Simulation summary

Q: What does vdW-DF-C09 give for ordered W0.5Mo0.5O3 [Pm, No. 6] (remark: doubtful)?
A: The effective mass of electrons is 0.72 m₀.

Q: What does PBE+D3(BJ) give for a sheet of CuI [P3m1] (1 layer)?
A: The effective mass of electrons is 0.36 m₀.

Task: estimate the DFT-r2SCAN result for Al3As2InSb2 [Cmm2, No. 35].
Answer: effective mass of electrons 0.13 m₀

Task: estimate the DFT-PBE result for RuSeTe [Pmn21].
Answer: effective mass of electrons 0.72 m₀

Q: What does DFT-PBE give for AgC2Na3O6 [P-6m2, No. 187]?
A: The effective mass of electrons is 0.51 m₀.

In the lab, TiO2 (I41/amd) shows an electron mass of 1 m_e (anatase, approximate).
Task: estimate the DFT-PBEsol result for anatase titanium dioxide.
Answer: effective mass of electrons 0.56 m₀

Task: estimate the DFT-PBEsol result for BrCl2CsPb perovskite [P4/mmm, No. 123].
Answer: effective mass of electrons 0.20 m₀

Q: What does r2SCAN+D3(BJ) give for a sheet of WSSe [P-3m1] (2 layers) (remark: doubtful)?
A: The effective mass of electrons is 0.33 m₀.